Compound; Case; Theory; Remark; Length of the new Si-F bond in the product [Å]; Length of the new O-C bond in the product [Å]
amorphous SiO2 with 4.1 F per nm²; etch step (*O)3SiF + CH3F(g) → (*O)2SiF2 + *OCH3 (CH3F breaking the Si-O back bond), at the Si that starts bonded to F at 1.56, O at 1.61, O at 1.62 and O at 1.64 Å, whose 1.61 Å bond breaks, 1.45 nm² cell; r2SCAN+rVV10; "one patch of a glass that a learned potential made; one site of one small amorphous model; other bonds change too; the surface is metastable, as it has a lower form"; 1.58; 1.43